DFT results

trigonal NiCuGa (space group P3m1) / PET-OMat-S (machine-learned potential) / wavenumber of the lowest-lying optical phonon at the Brillouin zone centre (negative if imaginary): 99.69 cm-1